Task: estimate the r²SCAN result for In2Au3Pd4 (No. 12).
Answer: bulk modulus 151 GPa

Task: estimate the HISS result for Bi2SnBa2(001) (No. 71) (t_film = 10.2 Å).
Answer: calculated energy band gap 0.00 eV

Q: What does PBEsol give for BiCa4Te2Br (No. 139)?
A: The V/N is 31.0 A^3/atom.

Task: estimate the HSE06 result for ZnGa8Al2 (P4/mmm).
Answer: DOS within ~0.4 eV of EF 0.332 states/eV per atom

Task: estimate the r²SCAN result for a Ni-for-Cu substitution (next to 10 Cu and 2 Ir) in Cu7Ir (No. 225) (1-in-28 replacement).
Answer: cell parameter a 7.241 Å, doped-site bond distance d_avg, averaged over the 12 nearest neighbours 2.549 Å and ΔV_atom/V_atom -0.309 %

Q: What does r²SCAN give for Cd substituting for Si in BaSi2 (P4332) (12.5% Cd)?
A: The cell parameter a is 6.834 Å, the doped-site bond distance d_avg, averaged over the 3 nearest neighbours is 2.639 Å and the ΔV_atom/V_atom is 4.148 %.

Task: estimate the vdW-DF result for TaSiGe2 (No. 115).
Answer: V/N 25.4 A^3/atom

Q: What does MS0 give for Zn3CdMgTe5(100) (No. 44) (t_film = 4.4 Å) (remark: doubtful: it includes the strain energy of another functional's geometry)?
A: The surface energy per unit area is 0.25 J/m^2.